Computed values

Task: estimate the r2SCAN result for Cs6K3Al3H4F14 (Immm).
Answer: stabilisation energy of the self-trapped hole relative to the delocalised hole 0.92 eV and separation between the STH level and the top of the valence band 2.86 eV

Task: estimate the r2SCAN result for LiZn2BO4 (Pc).
Answer: calculated Eg^dir 3.41 eV